DFT results

Within hybrid DFT (HSE06), an Al vacancy in orthorhombic ZnAlON (Pmc2_1) is found to have a transition level (3+/1+) above Ev of 1.05 eV, a transition level (3+/1+) below Ec of 2.39 eV, a transition level (1+/1-) above Ev of 1.07 eV, a transition level (1+/1-) below Ec of 2.37 eV, a double acceptor level (1-/2-) above Ev of 1.86 eV and a double acceptor level (1-/2-) below Ec of 1.58 eV. A La vacancy in orthorhombic lanthanum selenite (La2(SeO3)3) (Pnma) (in the growth that favours it most) was studied in r²SCAN with HSE06 band edges (remark: further charges may be stable), where its formation energy (charge -1, Fermi level at VBM) equals 5.01 eV and its formation energy (charge -3, Fermi level at VBM) equals 8.88 eV. Within DFT (r2SCAN), Ti at the Zr position next to La at the Zr position in monoclinic zirconia (remark: the host may rearrange around La_Zr–Ti_Zr(+1)) is found to have an Eb (energy cost of separating the pair) for La(Zr)× + Ti(Zr)• -> (La(Zr)–Ti(Zr))• of 0.55 eV. the tetragonal LaRh2B2C(0 0 1) surface (I4/mmm) (LaC termination above B) was studied in DFT (r2SCAN), where its WF equals 2.69 eV.